a-SiO2 (1.4 free OH nm⁻²), etch step (*O)SiF3 + HF(g) + H2O(g) → *OH + H2O(g) + SiF4(g) (HF breaking the last Si-O back bond, with H2O as the proton's relay; once the site has reacted with 2 HF), Si site with initial Si-F bond lengths of 1.56, 1.57 and 1.58 Å and Si-O of 1.59 Å, cleavage of the 1.59 Å bond, 1.45 nm² surface cell by RPBE//r2SCAN+rVV10 (remark: r2SCAN+rVV10 missed its lab check on barriers; a higher saddle may lie on the way; one patch of a glass that a learned potential made; one site of one small amorphous model; the saddle covers only a later part of the step; the surface is metastable, as it has a lower form) -> energy of the transition state with respect to the infinitely separated reactants 0.51 eV